| Compound | Symmetry | Case | Theory | Remark | Electron band mass [m₀] |
|---|---|---|---|---|---|
| α-cristobalite GeO2 | P41212 | - | DFT (PBEsol) | - | 0.45 |
| BaLi$_2$O$_2$ | I4$_1$/amd | - | PBEsol+D3 | - | 0.41 |
| CaMgGeSiN$_4$ | P1 | 2 + 2 superlattice | revTPSS | - | 0.29 |
| yttrium fluorosulfide | C2/m | - | DFT (PBEsol) | - | 0.76 |
| Ga$_2$AsP | Pca2$_1$ | 2 + 2 superlattice | r2SCAN meta-GGA | - | 0.17 |
| Cd4MgHgSe4Te2 | Pmm2 | 1 + 1 superlattice | PBEsol+D3 | - | 0.06 |
| Fe4Ti2SiGe | P4/nmm | 2 + 2 superlattice | DFT (PBEsol) | doubtful: the gap is so narrow that the bands may be inverted | 0.92 |
| HgCN2 | R-3m | - | r2SCAN+D3(BJ) | - | 0.49 |
| 3R-silver aluminate | - | - | vdW-DF2 | - | 0.53 |
| Ga4TeSeS2 | P3m1 | 1 + 1 superlattice | r2SCAN+D3(BJ) | - | 0.19 |
| HfFeZn$_4$ | F$\bar{4}$3m | - | DFT (PBEsol) | doubtful | 2.43 |
| zirconium germanate | I4$_1$/amd | - | r2SCAN meta-GGA | - | 0.63 |
| ordered Ag₂SiTe₀.₅S₀.₅Se₂ | Cm, monoclinic | 1/1 SL | DFT (PBEsol) | - | 0.14 |
| InAsSSe₂ | P3m1, trigonal | - | rev-vdW-DF2 | - | 0.18 |
| ZnCdAs$_4$ | F222 | 1 + 1 superlattice | DFT (PBEsol) | - | 0.08 |
| Rb$_2$K$_2$AgAuP$_2$ | Pm | 2 + 2 superlattice | r2SCAN meta-GGA | - | 0.37 |
| BaSrS6 | Pc | 2 + 2 superlattice | DFT (PBEsol) | - | 0.73 |
| tin disulfide | I$\bar{4}$2d | - | DFT (PBEsol) | - | 0.29 |
| In$_2$H$_2$SeS | P1 | 1 + 1 superlattice | r2SCAN+D3(BJ) | - | 0.29 |
| Bi$_2$VSbO$_8$ | I$\bar{4}$ | 1 + 1 superlattice | DFT (PBEsol) | doubtful | 3.06 |
| yttrium fluoroselenide | C2/m | - | r2SCAN meta-GGA | - | 0.72 |
| Sr₆SeTeS₄ | C2, monoclinic | - | DFT (PBEsol) | doubtful | 0.39 |
| MgZnPN$_3$ | Cm | 2 + 2 superlattice | DFT (PBEsol) | - | 0.37 |
| scheelite-type calcium molybdate | I4$_1$/a | - | DFT (PBEsol) | - | 2.67 |
| Si$_2$Ge$_2$N$_4$SO | Cm | 1 + 1 superlattice | HSE06 hybrid DFT | - | 0.42 |
| Na$_2$SrSeS | P3m1 | 1 + 1 superlattice | WC | - | 0.24 |
| NbCoSi | F$\bar{4}$3m | - | MS-B86bl | - | 0.23 |
| IrGeP | Pmn2$_1$ | - | mBJ | doubtful: the gap is so narrow that the bands may be inverted | 0.86 |
| ZnCd5SeSTe4 | P3m1 | 2 + 2 superlattice | DFT (PBEsol) | doubtful: the gap is so narrow that the bands may be inverted | 0.05 |
| zircon-type hafnium silicate | - | - | DFT (PBEsol) | doubtful | 4.37 |
| Ba2BiSbO6 | Cm | 2 + 2 superlattice | MVS | - | 0.28 |
| ScInN$_2$ | Pmn2$_1$ | 2 + 2 superlattice | DFT (PBEsol) | - | 0.34 |